First-principles data

r2SCAN+rVV10 predicts that rhombohedral Sr2TeCl2 (space group R-3m) has a formation energy of -2.5 eV/atom. r2SCAN+D3(BJ) gives orthorhombic PNS2Cl6 (space group Immm) a volume of 23 Å³/atom.